Calculations on the (001) surface of LaBe2Ge2 [I4/mmm] with r2SCAN yield a r2SCAN E_ads(CH4, molecular) of -0.19 eV. With r2SCAN, we obtain for the (111) face of La7Nb [Fm-3m] a r2SCAN E_ads(CH4, molecular) of -0.11 eV. With r2SCAN, we obtain for the (11-20) face of Sr11Ta3O18 [P-3] a r2SCAN E_ads(CH4, molecular) of -0.22 eV. With r2SCAN, we obtain for the (110) face of Zr3Ni3Sb4 [I-43d] a r2SCAN E_ads(CH4, molecular) of -0.29 eV.